First-principles data

[PET-MAD-S 1.6 (machine-learned potential)] powellite (calcium molybdate), biaxial ε_∥ = -1%, (001) plane: strain energy = 1.470 meV/atom, avg. in-plane stress (+ = tension) = -1.850 GPa
[PBE+D3(BJ)] BiSb3Se2Te4 in R3m, -3% biaxial strain in the (0001) plane: strain energy = 13.96 meV/atom, avg. in-plane stress (+ = tension) = -2.515 GPa